Calculated properties

## NpH2 [Fm-3m], (111) surface, 5.9 Å film
PBEsol results
remark: not the ground state
magnetic moment: 1.40 μB/atom

## Fe3GeTe2 [P63/mmc], sheet, 1 layer
r2SCAN+rVV10 results
magnetic moment: 1.18 μB/atom

## intermetallic MnCo5Ni4 [Pmmm]
HISS results
magnetic moment: 1.80 μB/atom

## FeBi2F8 (iron bismuth fluoride) [C2/m], (100) surface, 9.3 Å film
WC results
magnetic moment: 0.36 μB/atom

## Co2Pt6Ni [Fmmm], (010) surface, 22.5 Å film
PBEsol results
magnetic moment: 0.77 μB/atom

## intermetallic Ti2Au3 [P4/nmm], (100) surface, 8.4 Å film
PBEsol results
magnetic moment: 0.12 μB/atom

## MnAuO3 (manganese gold oxide) [P2_1/m], (100) surface, 13.3 Å film
r²SCAN results
remark: not the ground state
magnetic moment: 0.67 μB/atom

## CsCuF3 (cesium copper fluoride) [P4/mbm], (100) surface, 12.9 Å film
HSE06 results
magnetic moment: 0.20 μB/atom

## Cr2Co5Ni [I4/mmm]
PBEsol results
remark: doubtful
magnetic moment: 0.08 μB/atom

## CrTe3Se8 [P-3m1]
r2SCAN+rVV10 results
magnetic moment: 0.17 μB/atom

## Co2TeO3Cl2 [P2_1/m], two-dimensional structure, 1 layer
N12 results
magnetic moment: 0.75 μB/atom

## intermetallic CaMn2Bi2 [P2_1/m], (010) surface, 4.0 Å film
PBEsol results
remark: not the ground state
magnetic moment: 1.59 μB/atom

## MgV2Cl6 (magnesium vanadium chloride) [C2/m], two-dimensional structure, 2 layers
HSE06+D3(BJ) results
remark: not the ground state
magnetic moment: 0.67 μB/atom

## Ce4Cu4O4Te3S [I4mm]
HSE06 results
magnetic moment: 0.25 μB/atom

## CoC4N2H4Cl2 [Cmmm], two-dimensional structure, 3 layers
r2SCAN+rVV10 results
magnetic moment: 0.23 μB/atom

## YFeF6 (yttrium iron fluoride) [Fm-3m], (001) surface, 4.1 Å film
r²SCAN results
magnetic moment: 0.62 μB/atom